First-principles data

| crystal | system | functional | remark | result |
|---|---|---|---|---|
| P_Ta in a-Ru₃₇Ta₃₇N₂₆ | mean of the per-site values | r²SCAN | not checked against measurements; a learned potential made the glass; only 1 site gave a value; sites were chosen for an easy hop of the host's atom | binding energy of the solute–V_Ta pair at neighbouring sites (positive = bound) 0.05 eV; migration barrier into a neighboring Ta vacancy 1.57 eV |
| Zn_Ta in a-Ta₇₅Si₂₅ | mean of the per-site values | PBEsol on r2SCAN geometries | not checked against measurements; a learned potential made the glass; sites were chosen for an easy hop of the host's atom | binding energy of the solute–V_Ta pair at neighbouring sites (positive = bound) 0.13 eV |